Calculated properties

| Formula | Space group | Case | experiment | Theory | Electron affinity [eV] |
|---|---|---|---|---|---|
| Hg2Zn3Te5 | I-4m2 | (100) surface, 6.6 Å film | - | DFT (LDA) | 3.75 |
| Rb4Au2O | C2/m | (010) surface, 10.8 Å film | - | DFT-HSE06 | 1.67 |
| A-type yttrium(III) oxide | - | (10-11)-oriented surface, 16.6 Å thick layer | Y2O3 (Ia-3): electron affinity = 1.84 eV | HISS | 0.99 |
| Rb2CuTaSe4 (rubidium copper tantalum selenide) | Fddd | (010)-oriented surface, 13.8 Å thick layer | - | DFT-r2SCAN | 2.78 |
| ScCrO4 (scandium chromium oxide) | I41/amd | (110)-oriented surface, 4.8 Å thick layer | - | DFT-r2SCAN | 5.39 |
| Cd3STe2 | P3m1 | (11-20)-oriented surface, 4.4 Å thick layer | - | HISS | 3.18 |
| BaSn2O3 (barium tin oxide) | Imma | (001)-oriented surface, 10.3 Å thick layer | - | DFT-PBEsol | 3.17 |
| SrAgTaS4 | P21/m | (001) surface, 7.7 Å film | - | DFT-r2SCAN | 3.39 |